VAl2F4 [I4/mmm] by HSE06 hybrid DFT -> lowest optical phonon at the zone centre (negative if imaginary) 80.19 cm⁻¹